Computed values

In2B2SbP3 in No. 42 / DFT-PBE / average DOS within approximately ±0.2 eV of the Fermi level: 0.406 states/eV per atom
TiNbGe2 in No. 65, biaxial ε_∥ = -1.5%, (001) plane / DFT-PBEsol / average DOS within approximately ±0.2 eV of the Fermi level: 0.526 states/eV per atom / Fermi velocity averaged over the Fermi surface: 4.267 10⁵ m/s / strain energy E_s: 3.959 meV/atom / avg. in-plane stress (+ = tension): -2.777 GPa
VSnSe4 in P3m1 / PBE+D3(BJ) / average DOS within approximately ±0.2 eV of the Fermi level: 0.427 states/eV per atom / near-E_F spin polarization: 70.16 % / highest spin magnetic moment among all atomic sites: 1.313 μB
Hf2RuNi in No. 123 / DFT-PBEsol / average DOS within approximately ±0.2 eV of the Fermi level: 0.694 states/eV per atom / Fermi velocity averaged over the Fermi surface: 4.103 10⁵ m/s
Si2CGe in No. 31 / revTPSS / average DOS within approximately ±0.2 eV of the Fermi level: 0.146 states/eV per atom
LaAlGe in No. 187, lattice fixed to that of LaGaGe / PBEsol+SOC (remark: doubtful) / average DOS within approximately ±0.2 eV of the Fermi level: 0.215 states/eV per atom
ZnTe in No. 194 / DFT-PBE / average DOS within approximately ±0.2 eV of the Fermi level: 0.283 states/eV per atom / Fermi velocity averaged over the Fermi surface: 5.063 10⁵ m/s / energy relative to zinc blende: 314.3 meV/atom
Cu3Al5 in No. 6, +2% strain along the [100] axis, no transverse cell relaxation / DFT-PBEsol / average DOS within approximately ±0.2 eV of the Fermi level: 0.316 states/eV per atom
NbMo2CrN4 in P2/m, +1.5% biaxial strain in the (100) plane / DFT (LDA) / average DOS within approximately ±0.2 eV of the Fermi level: 0.554 states/eV per atom / highest spin magnetic moment among all atomic sites: 0.000 μB
Co4NiAl5 in No. 83, biaxial ε_∥ = -1.2%, (001) plane / PW91 / average DOS within approximately ±0.2 eV of the Fermi level: 0.541 states/eV per atom / near-E_F spin polarization: 30.74 % / highest spin magnetic moment among all atomic sites: 0.267 μB
In2CN in No. 123 / DFT (LDA) / average DOS within approximately ±0.2 eV of the Fermi level: 0.426 states/eV per atom / Fermi velocity averaged over the Fermi surface: 5.419 10⁵ m/s
Si3CGe2 in No. 44, uniaxial strain ε = -1% along [010] / GFN1-xTB (tight binding) / average DOS within approximately ±0.2 eV of the Fermi level: 0.053 states/eV per atom / strain energy E_s: 0.878 meV/atom / uniaxial stress σ (positive in tension): -1.539 GPa
C15 ZrMn2 in No. 227, FM / AM05 / average DOS within approximately ±0.2 eV of the Fermi level: 1.145 states/eV per atom / near-E_F spin polarization: 40.36 % / highest spin magnetic moment among all atomic sites: 0.823 μB
TaRuPtCo in Pmmm, at 7.5 GPa / WC / average DOS within approximately ±0.2 eV of the Fermi level: 0.670 states/eV per atom / Fermi velocity averaged over the Fermi surface: 3.817 10⁵ m/s
LaMg in No. 221, lattice fixed to that of LaZn / PBE+D3 / average DOS within approximately ±0.2 eV of the Fermi level: 0.863 states/eV per atom / Fermi velocity averaged over the Fermi surface: 4.704 10⁵ m/s
AlVO3 in No. 221 / DFT (LDA) / average DOS within approximately ±0.2 eV of the Fermi level: 0.576 states/eV per atom / near-E_F spin polarization: 100 % / highest spin magnetic moment among all atomic sites: 2.139 μB
Sc2ZnPb in No. 123, +4.5% strain along the [100] axis, no transverse cell relaxation / DFT-PBE / average DOS within approximately ±0.2 eV of the Fermi level: 0.725 states/eV per atom / Fermi velocity averaged over the Fermi surface: 3.060 10⁵ m/s
Hf2Rh in No. 140 / DFT-PBEsol / average DOS within approximately ±0.2 eV of the Fermi level: 1.360 states/eV per atom
Cu2Te in Fm-3m / rVV10 (remark: doubtful) / average DOS within approximately ±0.2 eV of the Fermi level: 0.075 states/eV per atom
Tb2BiO2 in No. 139 / DFT-r2SCAN / average DOS within approximately ±0.2 eV of the Fermi level: 0.545 states/eV per atom / near-E_F spin polarization: -77.83 % / highest spin magnetic moment among all atomic sites: 5.798 μB
TiCr3O6 in No. 146 / DFT (LDA) / average DOS within approximately ±0.2 eV of the Fermi level: 0.418 states/eV per atom / near-E_F spin polarization: -91.12 % / highest spin magnetic moment among all atomic sites: 2.934 μB
Mo3Fe3GaGe in No. 6 / DFT-PBE / average DOS within approximately ±0.2 eV of the Fermi level: 0.703 states/eV per atom / near-E_F spin polarization: -0.46 % / highest spin magnetic moment among all atomic sites: 2.184 μB
ordered Zr0.5Ti0.5Br1.5Cl1.5 in No. 157, biaxial ε_∥ = +1%, (0001) plane / r2SCAN+rVV10 / average DOS within approximately ±0.2 eV of the Fermi level: 0.385 states/eV per atom / near-E_F spin polarization: 79.37 % / highest spin magnetic moment among all atomic sites: 0.478 μB
TiVSi4 in No. 38, biaxial ε_∥ = +2.4%, (001) plane / LDA (VWN) / average DOS within approximately ±0.2 eV of the Fermi level: 0.536 states/eV per atom
TiNbCN in No. 160, lattice fixed to that of ZrNbCN / DFT-PBE / average DOS within approximately ±0.2 eV of the Fermi level: 0.398 states/eV per atom / Fermi velocity averaged over the Fermi surface: 5.544 10⁵ m/s
Sb3AgSn in Cm / SCAN / average DOS within approximately ±0.2 eV of the Fermi level: 0.463 states/eV per atom
Fe3Al in No. 225, lattice fixed to that of Fe3Ga / DFT-PBE / average DOS within approximately ±0.2 eV of the Fermi level: 0.909 states/eV per atom / Fermi velocity averaged over the Fermi surface: 2.515 10⁵ m/s / near-E_F spin polarization: -51.38 % / highest spin magnetic moment among all atomic sites: 2.379 μB [lab value: unstrained Fe3Al (ordered bcc, Fm-3m): ordered moment 2.14 μB (for Fe, Fe site with eight Fe neighbours)]
NbWO5 in Amm2 / DFT-PBE / average DOS within approximately ±0.2 eV of the Fermi level: 0.447 states/eV per atom
Zr4CN3 in No. 221, biaxial ε_∥ = -4.5%, (001) plane / DFT (LDA) / average DOS within approximately ±0.2 eV of the Fermi level: 0.267 states/eV per atom
Ca3Zr3Sn2C2 in No. 115, +1% biaxial strain parallel to (100), zero out-of-plane strain / SCAN / average DOS within approximately ±0.2 eV of the Fermi level: 0.501 states/eV per atom
NbMoN2 in P4/mmm / DFT-PBE / average DOS within approximately ±0.2 eV of the Fermi level: 0.627 states/eV per atom / Fermi velocity averaged over the Fermi surface: 5.303 10⁵ m/s
W3GePb5 in No. 42 / DFT-r2SCAN / average DOS within approximately ±0.2 eV of the Fermi level: 0.613 states/eV per atom